Simulation summary

formula  system  method  remark  areal binding energy per interlayer interface [meV Å⁻²]
a 5-layer stack of WS2 in AbA BaB AcA CbC BcB stacking  sites lettered from the bottom, anions in capitals  rev-vdW-DF2  not checked against measurements; this method probably binds layers somewhat too strongly  22.71